First-principles data

PET-OMat-S (machine-learned potential) gives Ti2MnRh2AuAl2 (P-4m2) a volume of 14.4 Å^3/atom.
r2SCAN gives Hf2CN (I41/amd) a volume of 12.0 Å^3/atom.
r2SCAN gives NaAgInGaTe4 (I-4) a volume of 34.0 Å^3/atom.
PBEsol gives the titanium iridium oxide Ti2IrO5 (C2/m) (remark: doubtful) a volume of 11.4 Å^3/atom.
r2SCAN predicts that W2Mo2Ru10AgIr (Imm2) has a volume of 14.2 Å^3/atom.
HSE06+D3 predicts that AlGaGe2S6 (P312) has a volume of 20.7 Å^3/atom.
PET-OMat-S (machine-learned potential) predicts that FeCo5Pt4 (Amm2) has a volume of 13.2 Å^3/atom.
r2SCAN predicts that intermetallic Fe2PtNi9 (Cmmm) has a volume of 11.2 Å^3/atom.
HSE06 gives Zr2CoNi2PdGe3 (Amm2) a volume of 14.6 Å^3/atom.
r2SCAN gives Ti5SeS3 (Cm) a volume of 16.9 Å^3/atom.
MACE-MPA-0 (machine-learned potential) predicts that the barium silver iodide BaAgI3 (C2/m) has a volume of 42.9 Å^3/atom.
r2SCAN predicts that the lanthanum zinc silicide LaZn3Si (I4mm) has a volume of 18.7 Å^3/atom.
PET-OMat-S (machine-learned potential) gives Mg5YAg6 (P2/m) a volume of 19.7 Å^3/atom.
SevenNet-0 (machine-learned potential) gives the manganese cobalt germanide MnCo2Ge (I4/mmm) a volume of 11.8 Å^3/atom.
PET-MAD-S 1.6 (machine-learned potential) predicts that ordered Ga0.6Al0.4As (C2/m) has a volume of 18.7 Å^3/atom.
PBEsol predicts that intermetallic Ba2Pt4InSn (P-3m1) has a volume of 25.1 Å^3/atom.